Computed values

A Cl atom (bonded to P; one of 3 alike) of intact adsorbed PCl3 on bare (111)-oriented iridium surface (coverage = 0.98/nm2) was studied in r2SCAN+rVV10 (remark: at best metastable, as a reacted form is lower), where its bond length Cl-P equals 2.04 Å and its height above the adsorbate-free surface's top heavy atom equals 3.3 Å.